When SrAg4 (space group I4/mmm, #139) is calculated with GGA-PBEsol (remark: without LO-TO splitting), the highest-frequency Γ mode without LO–TO splitting is 194 1/cm. When zinc zirconate (space group R3c, #161) is calculated with rigid-ion Morse (force field) (remark: without LO-TO splitting), the highest-frequency Γ mode without LO–TO splitting is 866 1/cm. When RuIr5 (space group Cmmm) (+2% biaxial strain in the (001) plane) is calculated with r²SCAN (remark: without LO-TO splitting), the highest-frequency Γ mode without LO–TO splitting is 203 1/cm. When Zn2Hg4Se5Te (space group P3m1, #156) (+3% biaxial strain parallel to (10-10)) is calculated with SOGGA (remark: without LO-TO splitting), the highest-frequency Γ mode without LO–TO splitting is 208 1/cm. We ran optB88-vdW on TiPtS4 (space group P-3m1, #164) (remark: without LO-TO splitting) and found that its highest-frequency Γ mode without LO–TO splitting is 347 1/cm. We ran PET-OMat-S (machine-learned potential) on RhAsSe (space group P213, #198) (at 10 GPa) (remark: without LO-TO splitting) and found that its highest-frequency Γ mode without LO–TO splitting is 297 1/cm. When TaV2MoO6 (space group R3) (at 7.5 GPa) is calculated with r²SCAN (remark: doubtful; without LO-TO splitting), the highest-frequency Γ mode without LO–TO splitting is 714 1/cm. We ran r²SCAN on Rb3AuI2 (space group I4/mmm, #139) (remark: without LO-TO splitting) and found that its highest-frequency Γ mode without LO–TO splitting is 85 1/cm. When CsMgAgS2 (space group Cmme, #67) (+1.5% biaxial strain parallel to (010)) is calculated with PET-OMAD-S+D3(BJ) (machine-learned potential) (remark: without LO-TO splitting), the highest-frequency Γ mode without LO–TO splitting is 393 1/cm. When Sn4Se5 (space group I4/m, #87) is calculated with HSE (remark: without LO-TO splitting), the highest-frequency Γ mode without LO–TO splitting is 147 1/cm. We ran PET-OMAD-S (machine-learned potential) on WPt2 (space group Immm, #71) (-2.25% [100] uniaxial strain, lateral dimensions fixed) (remark: without LO-TO splitting) and found that its highest-frequency Γ mode without LO–TO splitting is 191 1/cm. We ran GGA-PBEsol on K2LiInF6 (space group Fm-3m, #225) (remark: without LO-TO splitting) and found that its highest-frequency Γ mode without LO–TO splitting is 512 1/cm. When NbInSn (space group Cmcm, #63) is calculated with GGA-PBEsol (remark: without LO-TO splitting), the highest-frequency Γ mode without LO–TO splitting is 220 1/cm. When nickel germanide (space group P213, #198) is calculated with GGA-PBEsol (remark: without LO-TO splitting), the highest-frequency Γ mode without LO–TO splitting is 246 1/cm. We ran GGA-PBEsol on NbMoSi2C4 (space group P3m1, #156) (at 4 GPa) (remark: without LO-TO splitting) and found that its highest-frequency Γ mode without LO–TO splitting is 777 1/cm. When Ti3Os (space group Immm) is calculated with PET-OMat-S (machine-learned potential) (remark: without LO-TO splitting), the highest-frequency Γ mode without LO–TO splitting is 272 1/cm. When Rb3WO3F3 (space group R3) is calculated with CHGNet 0.3.0+D3(BJ) (machine-learned potential) (remark: without LO-TO splitting), the highest-frequency Γ mode without LO–TO splitting is 865 1/cm. We ran HSE on Pd8B3C (space group P422, #89) (remark: without LO-TO splitting) and found that its highest-frequency Γ mode without LO–TO splitting is 407 1/cm. We ran r²SCAN+D3(BJ) on TiSnS2Se2 (space group Pm, #6) (at 6 GPa) (remark: without LO-TO splitting) and found that its highest-frequency Γ mode without LO–TO splitting is 354 1/cm. When Cd2Ag3 (space group Immm, #71) is calculated with optB88-vdW (remark: without LO-TO splitting), the highest-frequency Γ mode without LO–TO splitting is 150 1/cm. When AgMg2AlTe4 (space group I-42m) (at 1.5 GPa) is calculated with GGA-PBEsol (remark: without LO-TO splitting), the highest-frequency Γ mode without LO–TO splitting is 316 1/cm. We ran PET-OMAD-S (machine-learned potential) on ordered TiTa0.5Nb0.5Cu4 (space group C2/m, #12) (-1% biaxial strain parallel to (010)) (remark: without LO-TO splitting) and found that its highest-frequency Γ mode without LO–TO splitting is 303 1/cm. We ran r²SCAN on ordered Sc0.5In0.5N (space group Pmmn, #59) (at 6 GPa) (remark: without LO-TO splitting) and found that its highest-frequency Γ mode without LO–TO splitting is 604 1/cm. Measurements on unstrained CdSe (zincblende, F-43m) find a zone-centre TO phonon of 169 cm⁻¹ (300 K). When zinc-blende CdSe (space group F-43m) (-3% uniaxial strain along [110]) is calculated with bond-order (force field) (remark: without LO-TO splitting), the highest-frequency Γ mode without LO–TO splitting is 230 1/cm. We ran r²SCAN on ordered Mg2.5Cd0.5Pt2Au (space group I4/mmm, #139) (at 5 GPa) (remark: without LO-TO splitting) and found that its highest-frequency Γ mode without LO–TO splitting is 334 1/cm. When Ag2CdSnS2Se2 (space group Fmm2, #42) is calculated with GGA-PBEsol (remark: without LO-TO splitting), the highest-frequency Γ mode without LO–TO splitting is 308 1/cm. We ran rVV10 on In3Te4 (space group R-3m, #166) (uniaxial strain ε = -0.75% along [1-100]) (remark: without LO-TO splitting) and found that its highest-frequency Γ mode without LO–TO splitting is 140 1/cm. When Sc6Bi2PS3 (space group C2/m, #12) is calculated with HSE (remark: without LO-TO splitting), the highest-frequency Γ mode without LO–TO splitting is 316 1/cm. When MgTiRuIr (space group F-43m, #216) (-1% biaxial strain parallel to (111)) is calculated with r²SCAN (remark: without LO-TO splitting), the highest-frequency Γ mode without LO–TO splitting is 357 1/cm. When CaAs2O6 (space group P-31m) is calculated with r²SCAN (remark: without LO-TO splitting), the highest-frequency Γ mode without LO–TO splitting is 762 1/cm. When CaF2-type nickel disilicide (uniaxial strain ε = +1% along [110]) is calculated with GGA-PBEsol (remark: without LO-TO splitting), the highest-frequency Γ mode without LO–TO splitting is 338 1/cm. We ran r²SCAN on ordered Cs0.5Rb0.5BrF (space group I4mm, #107) (at 1 GPa) (remark: without LO-TO splitting) and found that its highest-frequency Γ mode without LO–TO splitting is 290 1/cm.